Simulation summary

amorphous GaZnO_x (Ga/Zn = 2/1), Zn atom (with a share of the trapped electrons; neighbours O at 1.98, 2.05 and 2.15 Å; nearest metal Zn at 2.45 Å; 4.13 Å from the defect) at interstitial H (charge -1; as a hydroxyl; nearest metals Zn at 2.3 Å, Ga at 2.4 Å, Ga at 2.5 Å, Zn at 2.6 Å and Ga at 3.3 Å)
functional: LAK ΔSCF on r²SCAN geometries
remark: not checked against measurements; a learned potential made the glass; it may ionize in a larger cell; metals trap two of the electrons; without the cell's charged background, about 0.2 eV higher per unit of positive charge
Zn 2p chemical shift in binding energy, referenced to the average of all Zn sites in the defect-free film: -0.46 eV

amorphous InZnO_x (In/Zn = 1/3), Zn atom (with a share of the trapped electrons; neighbours O at 1.93, 1.95 and 2.08 Å; nearest metal Zn at 2.44 Å; 1.69 Å from the defect) at an O vacancy with one H 3.7 Å away (charge -1; as H on metal; the missing O was bonded to 4 Zn; the metals nearest to the vacant site are Zn at 1.3 Å, Zn at 1.7 Å, Zn at 1.7 Å, Zn at 2.8 Å and In at 3.3 Å)
functional: LAK ΔSCF on r²SCAN geometries
remark: not checked against measurements; a learned potential made the glass; it may ionize in a larger cell; metals trap two of the electrons, and in HSE06 such forms are almost never as stable as charge +1; includes a lasting rearrangement of the glass; without the cell's charged background, about 0.2 eV higher per unit of positive charge
Zn 2p chemical shift in binding energy, referenced to the average of all Zn sites in the defect-free film: -0.33 eV

amorphous In-Ga-Zn-O (In:Ga:Zn = 3:1:1), Zn atom (neighbours O at 2.11, 2.14, 2.15, 2.23 and 2.26 Å; H at 1.80 Å; nearest metal Zn at 3.10 Å; 1.8 Å from the defect) at an O vacancy holding one H (charge -1; as H on metal; the missing O was bonded to 2 In, 1 Ga and 1 Zn; nearest metals Zn at 2.0 Å, Ga at 2.1 Å, In at 2.3 Å, In at 2.5 Å and In at 3.2 Å)
functional: r²SCAN ΔSCF
remark: not checked against measurements; a learned potential made the glass; it may ionize in a larger cell; metals trap two of the electrons, and in HSE06 such forms are almost never as stable as charge +1; without the cell's charged background, about 0.2 eV higher per unit of positive charge
Zn 2p chemical shift in binding energy, referenced to the average of all Zn sites in the defect-free film: 0.00 eV

amorphous In-Zn oxide (In:Zn = 2:1), Zn atom (neighbours O at 2.03, 2.07, 2.19 and 2.21 Å; H at 1.65 Å; nearest metal Zn at 3.07 Å; 1.65 Å from the defect) at two interstitial H from a split H2 (charge 0; as one H on metal and a hydroxyl; the metals nearest to either H are Zn at 1.6 Å, Zn at 2.4 Å, In at 2.5 Å, Zn at 2.6 Å and In at 2.7 Å)
functional: HSE06 ΔSCF on r²SCAN geometries
remark: not checked against measurements; a learned potential made the glass
Zn 2p chemical shift in binding energy, referenced to the average of all Zn sites in the defect-free film: 0.02 eV

amorphous form of InGaZnO4, Zn atom (neighbours O at 2.08, 2.13, 2.15 and 2.15 Å; H at 1.58 Å; nearest metal Zn at 2.73 Å; 1.58 Å from the defect) at an O vacancy with one H 2.7 Å away (charge -1; as H on metal; the missing O was bonded to 1 In and 3 Zn; the metals nearest to the vacant site are In at 1.4 Å, Zn at 2.2 Å, Zn at 2.4 Å, Zn at 3.0 Å and In at 3.2 Å)
functional: r²SCAN ΔSCF
remark: not checked against measurements; a learned potential made the glass; metals trap two of the electrons, and in HSE06 such forms are almost never as stable as charge +1; includes a lasting rearrangement of the glass; without the cell's charged background, about 0.2 eV higher per unit of positive charge
Zn 2p chemical shift in binding energy, referenced to the average of all Zn sites in the defect-free film: 0.14 eV